First-principles data

| crystal | space group | case | method | remark | result |
|---|---|---|---|---|---|
| corundum-type In2O3 | R-3c | Au substituting for In, 25% Au | N12 | - | M_tot per cell 2 μB; largest atomic spin magnetic moment 0.789 μB |
| y-Y2Si2O7 | - | substitutional tin impurity at the yttrium site (Sn_Y), 1 out of 8 | optB88-vdW | - | M_tot per cell 1 μB; largest atomic spin magnetic moment 0.407 μB |
| RuBiF6 | R-3, no. 148 | substitutional titanium impurity at the ruthenium site (Ti_Ru), 1 out of 4 | DFT-LDA | - | M_tot per cell 2 μB; largest atomic spin magnetic moment 0.625 μB |
| KAgCO3 | Pcca | neutral C vacancy, 24-atom cell | EV93 | - | M_tot per cell 2 μB; largest atomic spin magnetic moment 0.938 μB |
| wolframite-type NbScO4 | - | substitutional iron impurity at the niobium site (Fe_Nb), 1 out of 4 | GGA-PBEsol | - | M_tot per cell 3 μB; largest atomic spin magnetic moment 2.088 μB |
| thortveitite-type Sc2Ge2O7 | - | substitutional tin impurity at the scandium site (Sn_Sc), 1 out of 6 | SOGGA11 | - | M_tot per cell 0.990 μB; largest atomic spin magnetic moment 0.364 μB |
| Y8CGe3Te4 | R-3m, no. 166 | neutral interstitial yttrium (Y_i), 32-site supercell | SOGGA | doubtful: the moment doesn't fit the electron count, so bands are partly filled on this k-mesh | M_tot per cell 0.707 μB; largest atomic spin magnetic moment 0.156 μB |
| Ag2TeI4 | I4/m | P substituting for Te, 1 in 4 | PBEsol+SOC | - | M_tot per cell 0.992 μB; largest atomic spin magnetic moment 0.345 μB; largest magnitude of the atomic orbital moment μL 0.001 μB |